Computed values

Formula & Symmetry & Method & Remark & Energy of mixing from Pb4SnSe2Te3 and Cd4SnSe2Te3 in the Imm2 structure [meV/atom] \\
\hline
Cd5 Pb3 Se4 Sn2 Te6 & C2 & DFT (LDA) & doubtful: it includes the strain energy of another functional's geometry & 30.93 \\